Simulation summary

HSE06 ΔSCF on r2SCAN+rVV10 geometries gives a surface As atom (bonded to 3 In, and to In of the adsorbate; 0.3 Å below the adsorbate-free surface's top heavy atom) beside the adsorbed product of the step InMe3 → InMe2* + Me* on clean InAs(110) surface (0.64 nm⁻² coverage) (remark: its lab check passed, but had no case like this; its calibration, in a metal, may not carry over; the product may have lower forms) an As 3d5/2 core ionization energy (relative to the vacuum level of the surface with no adsorbate, calibrated using one experimental peak) of 45.53 eV.